First-principles data

Task: estimate the HSE06 hybrid DFT result for the Cl–Zr complex (Cl_O–Zr_Al) in α-Al2O3 (R-3c) (charge +1, spin 1/2, about C1 symmetry, nucleus: O with 3 Al at 1.80 to 1.96 Å and 1 Zr at 2.02 Å, 2.02 Å from the atom with the most spin).
Answer: principal component of A(¹⁷O) with the smallest absolute value 6.38 MHz, principal component of A(¹⁷O) with the second-largest magnitude 6.49 MHz, largest-magnitude principal value of the ¹⁷O hyperfine tensor -12.0 MHz and A_iso^core(¹⁷O) 3.25 MHz

Q: What does HSE06 hybrid DFT give for O-site Se (Se_O) in monoclinic HfO2 (P2_1/c) (charge +1, spin 1/2, on the O site with 3 Hf at a mean 2.08 Å, about C1 symmetry, nucleus: O with 3 Hf at 2.08 to 2.19 Å, 2.55 Å from the atom with the most spin) (remark: this charge is never the stable one)?
A: The principal component of A(¹⁷O) with the smallest absolute value is -5.03 MHz, the principal component of A(¹⁷O) with the second-largest magnitude is -5.24 MHz, the largest-magnitude principal value of the ¹⁷O hyperfine tensor is -29.0 MHz and the A_iso^core(¹⁷O) is 6.49 MHz.